[DFT (PBE)] Al3InP2Sb2 [Cm]: Vickers hardness (empirical estimate) = 4.981 GPa, longitudinal speed of sound in a polycrystal = 5.108 km/s, transverse speed of sound in a polycrystal = 2.901 km/s, elastic Debye temperature = 321.9 K
[DFT (PBEsol)] Al4As3P [P-43m]: Vickers hardness (empirical estimate) = 6.187 GPa, longitudinal speed of sound in a polycrystal = 6.205 km/s, transverse speed of sound in a polycrystal = 3.477 km/s, elastic Debye temperature = 409.5 K
[PBE+D3(BJ)] Ga3Al3AsP2Sb3 [P31m]: Vickers hardness (empirical estimate) = 5.555 GPa, longitudinal speed of sound in a polycrystal = 5.063 km/s, transverse speed of sound in a polycrystal = 2.889 km/s, elastic Debye temperature = 327.5 K
[DFT (PBEsol)] In2Ga3BAl2P8 [Pm]: Vickers hardness (empirical estimate) = 7.096 GPa, longitudinal speed of sound in a polycrystal = 6.163 km/s, transverse speed of sound in a polycrystal = 3.486 km/s, elastic Debye temperature = 424.1 K
[DFT (PBEsol)] Si4Sn3Ge [P-43m]: Vickers hardness (empirical estimate) = 6.179 GPa, longitudinal speed of sound in a polycrystal = 5.207 km/s, transverse speed of sound in a polycrystal = 3.045 km/s, elastic Debye temperature = 341.8 K
[DFT (PBE)] B6As2PSb3 [P31m]: Vickers hardness (empirical estimate) = 15.48 GPa, longitudinal speed of sound in a polycrystal = 6.843 km/s, transverse speed of sound in a polycrystal = 4.370 km/s, elastic Debye temperature = 570.4 K
[r²SCAN+rVV10] In4AsP3 [P-43m]: Vickers hardness (empirical estimate) = 4.925 GPa, longitudinal speed of sound in a polycrystal = 4.720 km/s, transverse speed of sound in a polycrystal = 2.559 km/s, elastic Debye temperature = 286.4 K
[GFN1-xTB (tight binding)] Ga4SbAs3 [P-43m]: Vickers hardness (empirical estimate) = 3.804 GPa, longitudinal speed of sound in a polycrystal = 4.205 km/s, transverse speed of sound in a polycrystal = 2.218 km/s, elastic Debye temperature = 251.3 K
[DFT (PBEsol)] SnSi3C4 [P-43m]: Vickers hardness (empirical estimate) = 22.30 GPa, longitudinal speed of sound in a polycrystal = 9.344 km/s, transverse speed of sound in a polycrystal = 5.726 km/s, elastic Debye temperature = 832.1 K
[DFT (PBEsol)] Ga3BP4 [P-43m]: Vickers hardness (empirical estimate) = 9.779 GPa, longitudinal speed of sound in a polycrystal = 6.782 km/s, transverse speed of sound in a polycrystal = 4.004 km/s, elastic Debye temperature = 507.1 K
[DFT (PBE)] In3Al3Sb2PAs3 [P31m]: Vickers hardness (empirical estimate) = 4.311 GPa, longitudinal speed of sound in a polycrystal = 4.472 km/s, transverse speed of sound in a polycrystal = 2.498 km/s, elastic Debye temperature = 272.8 K
[GFN1-xTB (tight binding)] B6PN5 [P31m]: Vickers hardness (empirical estimate) = 42.27 GPa, longitudinal speed of sound in a polycrystal = 14.39 km/s, transverse speed of sound in a polycrystal = 9.139 km/s, elastic Debye temperature = 1575 K